First-principles data

At the r²SCAN+U level, Rb2GaPuCl6 [P21/c] shows a principal EFG component Vzz at the Rb site of -1.46 ×10²¹ V/m², an asymmetry parameter of the electric field gradient at Rb of 0.38, a modulus of the rubidium nuclear quadrupole coupling e²Qq/h of 4.71 MHz, a max. NQR freq. (Rb) of 2.41 MHz, a principal EFG component Vzz at the Ga site of 0.63 ×10²¹ V/m² and an asymmetry parameter of the electric field gradient at Ga of 0.63.